{"compound": "Rb2InCuCl6", "space_group": "Fm-3m", "method": "PBEsol", "average volume per atom [Å³/atom]": 24.9}
{"compound": "LaCoIn2Bi", "space_group": "P4/mmm", "method": "r2SCAN", "average volume per atom [Å³/atom]": 25.6}
{"compound": "ZnHgAs2P2", "space_group": "R3m", "system": "superlattice with a 1 + 1 repeat", "method": "PBEsol", "average volume per atom [Å³/atom]": 19.2}
{"compound": "Ca2PN3", "space_group": "Cmc2_1", "method": "PBEsol", "average volume per atom [Å³/atom]": 13.6}